DFT results

AgAuZr2(100) (I4/mmm) (4.2 Å thick layer) was studied in PBEsol (remark: doubtful), where its density of states within about 0.2 eV of the Fermi energy equals 1.346 states/eV per atom. Al4Mn5Ta (P4/mmm) was studied in MACE-MPA-0 (machine-learned potential), where its E_form equals -0.27 eV/atom. A neutral missing arsenic atom in As2Ba2MnO2Zn2 (I4/mmm) (36 atoms per supercell) was studied in PBEsol, where its density of states within about 0.4 eV of the Fermi energy equals 0.199 states/eV per atom, its net magnetic moment of the simulation cell (spin only) equals 17.68 μ_B and its largest local spin magnetic moment μ_spin equals 3.997 μ_B. The (100) surface of HfZrCN (I-4m2) (6.9 Å film) was studied in HSE06 (remark: doubtful: it includes the strain energy of another functional's geometry), where its surface energy equals 1.67 J/m2. A neutral missing aluminum atom in AlCTi2 (R3m) (64-atom supercell, referenced to the pure elements) was studied in PET-OMAD-S (machine-learned potential), where its E_f equals 2.29 eV. Within HSE06, CuLa2NiPd(010) (P21/m) (4.1 Å thick layer) (remark: doubtful: it includes the strain energy of another functional's geometry) is found to have a surface energy of 0.99 J/m2. Within rMS-RPBEl, MoS4Sn3Te4 (Cm) is found to have a density of states within about 0.4 eV of the Fermi energy of 0.484 states/eV per atom. Within r2SCAN, GaO4V (P2/c) is found to have a volume per atom of 9.7 Å³/atom. Within mBEEF, SZr2 (P63/mmc) is found to have a density of states within about 0.4 eV of the Fermi energy of 0.479 states/eV per atom. A neutral missing nickel atom (site 2 of 2) in InNi6Sn (P-6m2) (24-atom supercell, referenced to the pure elements) was studied in PBEsol, where its E_f equals 0.92 eV. Ag2S4SiZn (Fmm2) was studied in r2SCAN (remark: doubtful), where its hole effective mass (harmonic mean over directions) equals 1.094 m_e. Within PBEsol, Fr2Se (Fm-3m) is found to have an effective mass of electrons of 0.26 m_e. Within HSE06+D3(BJ), iridium incorporated on the tin sublattice in 1T-Se2Sn (P-3m1) (site fraction 1/9) (remark: doubtful: it includes the strain energy of another functional's geometry) is found to have a substitution energy E_sub of 0.23 eV. Within r2SCAN, AlMoN3Zr(110) (I4mm) (4.3 Å thick layer) (remark: doubtful) is found to have a density of states within about 0.2 eV of the Fermi energy of 0.614 states/eV per atom. A neutral Ca-on-La antisite in CaLa2Cu2Al7 (C2/m) (36-atom cell) was studied in r2SCAN, where its avg. 1NN radial relaxation around the defect (+ outward, − inward) equals -0.006 angstrom and its maximum host-atom displacement Δr_max equals 0.033 angstrom. Within r2SCAN, iron incorporated on the magnesium sublattice in Ca3MgN (Pm-3m) (site fraction 1/8) (remark: doubtful: the cells may be in different spin or electronic states, so their differences needn't come from the stated change) is found to have an atomic volume change ΔΩ/Ω_0 of -0.871 %. Within PET-OMat-S (machine-learned potential), gold incorporated on the nickel sublattice in GeNiPd (P4/nmm) (site fraction 1/8) is found to have a substitution energy E_sub of 1.29 eV. Within HSE06, gallium incorporated on the silicon sublattice in a sheet of S2Si (x_Ga = 6.25%) (remark: doubtful: the run may have ended in a false, metastable or unconverged electronic or spin state) is found to have an E_vac − E_CBM of 6.79 eV. Within PET-OMat-S (machine-learned potential), Cu4P2Y (P42/mnm) (remark: without LO-TO splitting) is found to have an ω_max(Γ) of 330 cm^-1. Within r2SCAN, C substituting for O (4-fold site) in GdTaO4 (P2/c) (1 in 16) is found to have a net magnetic moment of the simulation cell (spin only) of 28 μ_B and a largest local spin magnetic moment μ_spin of 6.751 μ_B. AlSr6Zn5 (Cmmm) was studied in PBEsol, where its compression modulus equals 29 GPa. Cd2Hg2MgTe5(11-20) (R3m) (4.6 Å thick layer) was studied in HSE06, where its surface energy equals 0.17 J/m2. Within PBEsol, AlCuMo2Ru4(11-20) (R-3m) (10.6 Å thick layer) is found to have a density of states within about 0.2 eV of the Fermi energy of 0.593 states/eV per atom. Within LDA, LiO3Ru(100) (Pnma) (10.3 Å thick layer) (remark: doubtful: it includes the strain energy of another functional's geometry) is found to have a surface energy of 1.61 J/m2.